{"compound": "amorphous indium gallium zinc oxide with an atomic ratio of In:Ga:Zn = 4:1:1", "system": "O atom (bonded to 3 In; 3.35 Å from the defect) at an O vacancy with one H 4.1 Å away (charge -1; as H on metal; the missing O was bonded to 3 In and 1 Ga; the metals nearest to the vacant site are In at 1.6 Å, In at 1.7 Å, In at 2.5 Å, In at 3.3 Å and In at 3.4 Å)", "method": "r2SCAN", "remark": "not checked against measurements; a learned potential made the glass; it may ionize in a larger cell; metals trap two of the electrons, and in HSE06 such forms are almost never as stable as charge +1; without the cell's charged background, about 0.2 eV higher per unit of positive charge; with the core hole its sign may differ", "O 1s binding energy shift without final-state effects, relative to the O average in the defect-free film [eV]": -0.35, "initial-state O 1s core-level shift (CLS) from the same atom's binding energy in the pristine structure [eV]": -0.06}
{"compound": "amorphous In-Ga-Zn oxide (In:Ga:Zn = 1:3:2)", "system": "O atom (bonded to 2 Ga and 1 Zn; 2.12 Å from the defect) at an O vacancy holding one H (charge +1; as H on metal; the missing O was bonded to 2 Ga and 1 Zn; nearest metals Ga at 1.8 Å, Zn at 2.0 Å, Ga at 2.8 Å, Zn at 3.3 Å and Ga at 3.5 Å)", "method": "r2SCAN", "remark": "not checked against measurements; a learned potential made the glass; includes a lasting rearrangement of the glass; without the cell's charged background, about 0.2 eV higher per unit of positive charge; with the core hole its sign may differ", "O 1s binding energy shift without final-state effects, relative to the O average in the defect-free film [eV]": 0.21, "initial-state O 1s core-level shift (CLS) from the same atom's binding energy in the pristine structure [eV]": 0.09}
{"compound": "a-In-Zn-O (cation ratio In:Zn = 1:3)", "system": "O atom (bonded to 4 Zn; 3.11 Å from the defect) at interstitial H (charge -1; as a hydroxyl; nearest metals Zn at 2.5 Å, Zn at 2.6 Å, Zn at 2.7 Å, Zn at 2.7 Å and In at 2.9 Å)", "method": "r2SCAN", "remark": "not checked against measurements; a learned potential made the glass; it may ionize in a larger cell; metals trap two of the electrons, and in HSE06 such forms are almost never as stable as charge +1; includes a lasting rearrangement of the glass; without the cell's charged background, about 0.2 eV higher per unit of positive charge; with the core hole its sign may differ", "O 1s binding energy shift without final-state effects, relative to the O average in the defect-free film [eV]": -0.04, "initial-state O 1s core-level shift (CLS) from the same atom's binding energy in the pristine structure [eV]": -0.28}
{"compound": "a-Ga-Zn-O (cation ratio Ga:Zn = 2:1)", "system": "O atom (bonded to 2 Ga and 1 Zn; to 3 Ga without the defect; 3.07 Å from the defect) at interstitial H (charge +1; as a hydroxyl; nearest metals Ga at 2.2 Å, Ga at 2.4 Å, Ga at 2.6 Å, Ga at 3.1 Å and Zn at 3.3 Å)", "method": "r2SCAN", "remark": "not checked against measurements; a learned potential made the glass; without the cell's charged background, about 0.2 eV higher per unit of positive charge; with the core hole its sign may differ", "O 1s binding energy shift without final-state effects, relative to the O average in the defect-free film [eV]": -0.31, "initial-state O 1s core-level shift (CLS) from the same atom's binding energy in the pristine structure [eV]": -0.87}
{"compound": "amorphous indium gallium zinc oxide with an atomic ratio of In:Ga:Zn = 1:3:6", "system": "O atom (bonded to 2 In and 2 Zn; 2.53 Å from the defect) at an O vacancy (charge +2; the missing O was bonded to 1 In, 1 Ga and 2 Zn; nearest metals Ga at 2.2 Å, Zn at 2.2 Å, Zn at 2.3 Å, In at 2.5 Å and Zn at 2.9 Å)", "method": "r2SCAN", "remark": "not checked against measurements; a learned potential made the glass; without the cell's charged background, about 0.2 eV higher per unit of positive charge; with the core hole its sign may differ", "O 1s binding energy shift without final-state effects, relative to the O average in the defect-free film [eV]": 0.36, "initial-state O 1s core-level shift (CLS) from the same atom's binding energy in the pristine structure [eV]": 0.72}
{"compound": "a-In-Ga-O (cation ratio In:Ga = 2:1)", "system": "O atom (bonded to 1 In and 2 Ga; 3.71 Å from the defect) at interstitial H (charge +1; as a hydroxyl; nearest metals Ga at 2.4 Å, In at 2.6 Å, Ga at 2.7 Å, In at 2.7 Å and Ga at 2.8 Å)", "method": "r2SCAN", "remark": "not checked against measurements; a learned potential made the glass; without the cell's charged background, about 0.2 eV higher per unit of positive charge; with the core hole its sign may differ", "O 1s binding energy shift without final-state effects, relative to the O average in the defect-free film [eV]": 0.24, "initial-state O 1s core-level shift (CLS) from the same atom's binding energy in the pristine structure [eV]": 0.11}
{"compound": "amorphous In-Zn oxide (In:Zn = 1:5)", "system": "O atom (bonded to 4 Zn; 3.84 Å from the defect) at interstitial H (charge -1; as a hydroxyl; nearest metals Zn at 2.5 Å, Zn at 2.5 Å, Zn at 2.6 Å, Zn at 2.7 Å and In at 2.9 Å)", "method": "r2SCAN", "remark": "not checked against measurements; a learned potential made the glass; it may ionize in a larger cell; metals trap two of the electrons, and in HSE06 such forms are almost never as stable as charge +1; includes a lasting rearrangement of the glass; without the cell's charged background, about 0.2 eV higher per unit of positive charge; with the core hole its sign may differ", "O 1s binding energy shift without final-state effects, relative to the O average in the defect-free film [eV]": 0.50, "initial-state O 1s core-level shift (CLS) from the same atom's binding energy in the pristine structure [eV]": 0.42}
{"compound": "amorphous-phase In2O3", "system": "O atom (bonded to 4 In; 3.26 Å from the defect) at an O vacancy (charge 0; the missing O was bonded to 4 In; nearest metals In at 2.0 Å, In at 2.2 Å, In at 2.5 Å, In at 2.5 Å and In at 3.4 Å)", "method": "r2SCAN", "remark": "not checked against measurements; a learned potential made the glass; it may ionize in a larger cell; with the core hole its sign may differ", "O 1s binding energy shift without final-state effects, relative to the O average in the defect-free film [eV]": 0.02, "initial-state O 1s core-level shift (CLS) from the same atom's binding energy in the pristine structure [eV]": 0.08}
{"compound": "a-In-Ga-O (cation ratio In:Ga = 1:5)", "system": "O atom (bonded to 1 In and 2 Ga; to 1 In and 3 Ga without the defect; 3.50 Å from the defect) at interstitial H (charge -1; as a hydroxyl; nearest metals Ga at 2.4 Å, Ga at 2.6 Å, Ga at 2.7 Å, Ga at 2.7 Å and Ga at 2.8 Å)", "method": "r2SCAN", "remark": "not checked against measurements; a learned potential made the glass; metals trap two of the electrons, and in HSE06 such forms are almost never as stable as charge +1; without the cell's charged background, about 0.2 eV higher per unit of positive charge; with the core hole its sign may differ", "O 1s binding energy shift without final-state effects, relative to the O average in the defect-free film [eV]": -0.33, "initial-state O 1s core-level shift (CLS) from the same atom's binding energy in the pristine structure [eV]": -0.60}
{"compound": "amorphous indium gallium zinc oxide with an atomic ratio of In:Ga:Zn = 1:1:4", "system": "O atom (bonded to 1 In and 3 Zn; 2.75 Å from the defect) at an O vacancy (charge +2; the missing O was bonded to 1 Ga and 2 Zn; nearest metals Zn at 2.1 Å, Zn at 2.3 Å, Ga at 2.9 Å, Zn at 3.1 Å and Zn at 3.2 Å)", "method": "r2SCAN", "remark": "not checked against measurements; a learned potential made the glass; without the cell's charged background, about 0.2 eV higher per unit of positive charge; with the core hole its sign may differ", "O 1s binding energy shift without final-state effects, relative to the O average in the defect-free film [eV]": 0.61, "initial-state O 1s core-level shift (CLS) from the same atom's binding energy in the pristine structure [eV]": 0.33}
{"compound": "a-Ga-Zn-O (cation ratio Ga:Zn = 1:1)", "system": "O atom (bonded to 2 Ga and 1 Zn; 3.25 Å from the defect) at an O vacancy holding two H (charge 0; as two H on metals; the missing O was bonded to 2 Ga and 1 Zn; nearest metals Ga at 1.8 Å, Ga at 2.1 Å, Zn at 2.1 Å, Ga at 3.5 Å and Zn at 3.7 Å)", "method": "r2SCAN", "remark": "not checked against measurements; a learned potential made the glass; with the core hole its sign may differ", "O 1s binding energy shift without final-state effects, relative to the O average in the defect-free film [eV]": -0.40, "initial-state O 1s core-level shift (CLS) from the same atom's binding energy in the pristine structure [eV]": -0.06}
{"compound": "amorphous indium gallium zinc oxide with an atomic ratio of In:Ga:Zn = 10:1:1", "system": "O atom (neighbours In at 2.08 Å (which has 5 O), In at 2.09 Å (5 O), In at 2.19 Å (5 O), In at 2.39 Å (6 O)), pristine, quenched model 5", "method": "r2SCAN", "remark": "not checked against measurements; a learned potential made the glass", "O 1s binding energy shift without final-state effects, relative to the O average in the defect-free film [eV]": 0.64}
{"compound": "amorphous In-Ga-Zn oxide (In:Ga:Zn = 2:1:2)", "system": "O atom (bonded to 2 In and 1 Ga; 3.48 Å from the defect) at an O vacancy (charge 0; the missing O was bonded to 2 In and 1 Zn; nearest metals In at 1.9 Å, Zn at 2.3 Å, Zn at 2.6 Å, In at 2.7 Å and Zn at 3.2 Å)", "method": "r2SCAN", "remark": "not checked against measurements; a learned potential made the glass; it may ionize in a larger cell; with the core hole its sign may differ", "O 1s binding energy shift without final-state effects, relative to the O average in the defect-free film [eV]": 0.34, "initial-state O 1s core-level shift (CLS) from the same atom's binding energy in the pristine structure [eV]": -0.07}
{"compound": "a-In-Zn-O (cation ratio In:Zn = 5:1)", "system": "O atom (bonded to 2 In and 1 Zn; 3.63 Å from the defect) at an O vacancy holding one H (charge +1; as H on metal; the missing O was bonded to 4 In; nearest metals In at 2.0 Å, In at 2.4 Å, In at 2.5 Å, In at 2.7 Å and Zn at 3.1 Å)", "method": "r2SCAN", "remark": "not checked against measurements; a learned potential made the glass; without the cell's charged background, about 0.2 eV higher per unit of positive charge; with the core hole its sign may differ", "O 1s binding energy shift without final-state effects, relative to the O average in the defect-free film [eV]": 0.35, "initial-state O 1s core-level shift (CLS) from the same atom's binding energy in the pristine structure [eV]": -0.04}
{"compound": "a-In-Zn-O (cation ratio In:Zn = 2:1)", "system": "O atom (bonded to 3 In and 1 Zn; 3.44 Å from the defect) at interstitial H (charge -1; as a hydroxyl; nearest metals In at 2.5 Å, Zn at 2.5 Å, In at 2.6 Å, In at 2.7 Å and In at 3.0 Å)", "method": "r2SCAN", "remark": "not checked against measurements; a learned potential made the glass; it may ionize in a larger cell; metals trap two of the electrons, and in HSE06 such forms are almost never as stable as charge +1; without the cell's charged background, about 0.2 eV higher per unit of positive charge; with the core hole its sign may differ", "O 1s binding energy shift without final-state effects, relative to the O average in the defect-free film [eV]": 0.32, "initial-state O 1s core-level shift (CLS) from the same atom's binding energy in the pristine structure [eV]": -0.17}
{"compound": "amorphous indium gallium zinc oxide with an atomic ratio of In:Ga:Zn = 2:3:1", "system": "O atom (bonded to 2 In and 1 Ga; to 2 In, 1 Ga and 1 Zn without the defect; 2.87 Å from the defect) at interstitial H (charge -1; as a hydroxyl; nearest metals Ga at 2.5 Å, In at 2.7 Å, In at 2.8 Å, In at 3.0 Å and Ga at 3.0 Å)", "method": "r2SCAN", "remark": "not checked against measurements; a learned potential made the glass; it may ionize in a larger cell; metals trap two of the electrons, and in HSE06 such forms are almost never as stable as charge +1; without the cell's charged background, about 0.2 eV higher per unit of positive charge; with the core hole its sign may differ", "O 1s binding energy shift without final-state effects, relative to the O average in the defect-free film [eV]": -0.57, "initial-state O 1s core-level shift (CLS) from the same atom's binding energy in the pristine structure [eV]": -0.76}